LAK on r2SCAN geometries predicts that an O atom (bonded to 3 In at 2.06 to 2.14 Å) in amorphous indium gallium oxide with an atomic In:Ga ratio of 3:1 (sample 2, generated by quenching, no defect introduced) (remark: such values missed their lab check; a learned potential made the glass) has a quadrupole coupling C_Q of ¹⁷O of -2.72 MHz.
LAK on r2SCAN geometries predicts that an O atom (bonded to 2 In, 1 Ga and 1 Zn; to 2 In and 1 Ga without the defect; 3.44 Å from the defect) at an O vacancy holding two H (charge +2; as one H on metal and a hydroxyl; the missing O was bonded to 2 In, 1 Ga and 1 Zn; nearest metals In at 1.6 Å, Ga at 2.4 Å, In at 2.5 Å, Zn at 2.8 Å and In at 3.7 Å) in amorphous mixed oxide of indium, gallium and zinc in the atomic proportions 4:1:1 (remark: such values missed their lab check; a learned potential made the glass) has a quadrupole coupling C_Q of ¹⁷O of 2.31 MHz.
LAK on r2SCAN geometries predicts that an O atom (bonded to 2 In and 1 Zn; 3.25 Å from the defect) at interstitial H (charge -1; as H on metal; nearest metals In at 1.8 Å, In at 1.9 Å, Zn at 2.6 Å, Ga at 2.8 Å and In at 3.4 Å) in underdense amorphous InGaZnO₄ of density 5.24 g/cm³ (remark: such values missed their lab check; a learned potential made the glass; usually not the lowest form at this charge; includes a lasting rearrangement of the glass) has a quadrupole coupling C_Q of ¹⁷O of 3.96 MHz.
LAK on r2SCAN geometries predicts that an O atom (bonded to 1 In and 3 Zn at 1.89 to 2.13 Å) in amorphous mixed oxide of indium, gallium and zinc in the atomic proportions 4:2:3 (sample 3, generated by quenching, no defect introduced) (remark: such values missed their lab check; a learned potential made the glass) has a quadrupole coupling C_Q of ¹⁷O of -2.49 MHz.
HSE06 on r2SCAN geometries gives an O atom (bonded to 1 In and 2 Ga; 2.50 Å from the defect) at an O vacancy holding two H (charge 0; as two H on metals; the missing O was bonded to 3 In and 1 Ga; nearest metals Ga at 1.8 Å, In at 2.3 Å, In at 2.7 Å, In at 2.7 Å and In at 3.4 Å) in amorphous mixed oxide of indium, gallium and zinc in the atomic proportions 3:1:1 (remark: such values missed their lab check; a learned potential made the glass) a quadrupole coupling C_Q of ¹⁷O of 5.58 MHz.
HSE06 on r2SCAN geometries gives an O atom (bonded to 1 Ga and 3 Zn; 3.62 Å from the defect) at interstitial H (charge -1; as a hydroxyl; nearest metals Zn at 2.5 Å, Zn at 2.5 Å, Zn at 2.5 Å, Zn at 2.6 Å and Zn at 3.1 Å) in amorphous mixed oxide of indium, gallium and zinc in the atomic proportions 1:1:4 (remark: such values missed their lab check; a learned potential made the glass; metals trap two of the electrons, and in HSE06 such forms are almost never as stable as charge +1) a quadrupole coupling C_Q of ¹⁷O of 2.01 MHz.
r2SCAN meta-GGA gives an O atom (bonded to 1 In, 1 Ga and 1 Zn; 2.85 Å from the defect) at an O vacancy (charge 0; the missing O was bonded to 1 In and 2 Ga; nearest metals In at 1.5 Å, Ga at 1.7 Å, Ga at 2.8 Å, Zn at 3.2 Å and Zn at 3.3 Å) in amorphous In-Ga-Zn oxide (In:Ga:Zn = 2:1:1) (remark: such values missed their lab check; a learned potential made the glass) a quadrupole coupling C_Q of ¹⁷O of 5.14 MHz and a field-gradient asymmetry η of 0.51.
r2SCAN meta-GGA predicts that an O atom (bonded to 4 Zn; 3.93 Å from the defect) at interstitial H (charge -1; as a hydroxyl; nearest metals Zn at 2.3 Å, Zn at 2.3 Å, Zn at 2.6 Å, Zn at 2.7 Å and Zn at 2.9 Å) in amorphous indium zinc oxide with an atomic In:Zn ratio of 1:5 (remark: such values missed their lab check; a learned potential made the glass; it may ionize in a larger cell; metals trap two of the electrons, and in HSE06 such forms are almost never as stable as charge +1) has a quadrupole coupling C_Q of ¹⁷O of -1.75 MHz and a field-gradient asymmetry η of 0.74.